{"formula": "Ti6Nb2PdPt3", "sg": "I4mm", "xc": "DFT-r2SCAN", "N(E) within ~0.4 eV of E_F [states/eV per atom]": 1.081, "ω_max(Γ) of the simulation cell [1/cm]": 287.6}
{"formula": "gamma-MoC", "sg": "P-6m2", "case": "(10-10) plane strained biaxially by +3%", "xc": "DFT-PBEsol", "remark": "without LO-TO splitting", "maximum zone-center phonon frequency (no LO-TO splitting) [1/cm]": 568}
{"formula": "rock-salt PbSe", "sg": "Fm-3m", "case": "+2.25% shear strain between [110] and [001]", "xc": "DFT (LDA)", "min. optical phonon freq. at Γ (imag. as negative) [1/cm]": 61.92}
{"formula": "rhombohedral Ga2AlB6", "sg": "R-3m", "xc": "r²SCAN-L", "N(E) within ~0.4 eV of E_F [states/eV per atom]": 0.144, "enthalpy of mixing ΔH_mix from the P6/mmm end members AlB2 and GaB2 [meV per atom]": 17.31}
{"formula": "monoclinic SnCdO3", "sg": "P2_1/m", "case": "-0.75% [010] uniaxial strain", "xc": "r²SCAN+D3(BJ)", "E_strained − E_unstrained [meV per atom]": 0.476, "stress along the uniaxial loading direction (positive for tension) [GPa]": -1.372}
{"formula": "Ca3BeN2O", "sg": "P4/mmm", "xc": "BLYP", "enthalpy of formation [eV atom⁻¹]": -1.7}
{"formula": "CdHg2ZnTe4", "sg": "P-4m2", "xc": "DFT (LDA)", "enthalpy of formation [eV atom⁻¹]": -0.3}
{"formula": "cristobalite-type BAsO4", "case": "(110) plane strained biaxially by -2.4%", "xc": "DFT-PBEsol", "E_strained − E_unstrained [meV per atom]": 5.729, "average in-plane stress (tensile positive) [GPa]": -2.976}
{"formula": "rhombohedral Ni3PtO6", "sg": "R3", "xc": "LDA+U", "hole effective mass m_h* harmonically averaged over directions [m0]": 1.887, "highest spin moment of any atom [μB]": 1.631}
{"formula": "orthorhombic SnPbO3", "sg": "Pnma", "xc": "DFT-PBEsol", "enthalpy of formation [eV atom⁻¹]": -1.5}
{"formula": "orthorhombic Ba5TeSe4", "sg": "Immm", "xc": "DFT-PBEsol", "enthalpy of formation [eV atom⁻¹]": -2.0}
{"formula": "SrScCuTe3", "sg": "P21/m", "xc": "DFT-PBEsol", "V/N [Å^3/atom]": 28}
{"formula": "trigonal PbZr2Ba3O9", "sg": "P-3m1", "xc": "MACE-MPA-0 (machine-learned potential)", "V/N [Å^3/atom]": 16}
{"formula": "cubic CdS", "sg": "F-43m", "case": "uniaxially strained by +1.5% along [111], zero transverse strain", "xc": "GW (G0W0@HSE06)", "theoretical E_gap [eV]": 2.4, "experimental value": "unstrained CdS (sphalerite, F-43m): band gap = 2.42 eV (298 K)"}
{"formula": "tetragonal NiRh5", "sg": "P4/mmm", "case": "+2% [001] uniaxial strain", "xc": "DFT-r2SCAN", "unit-cell parameter a [Å]": 2.662, "unit-cell parameter c [Å]": 11.26, "density ρ [g cm⁻³]": 11.93, "avg. NN distance r_NN [Å]": 2.619, "minimum distance from Ni to its nearest neighbors [Å]": 2.577, "longest Ni bond length in the first coordination shell [Å]": 2.662}
{"formula": "antiperovskite AlLa3N", "xc": "DFT-r2SCAN", "ν_VRH": 0.229, "polycrystalline longitudinal sound velocity [km s⁻¹]": 4.767, "polycrystalline transverse sound velocity [km s⁻¹]": 2.826, "Debye characteristic temperature from elastic data [K]": 312.8}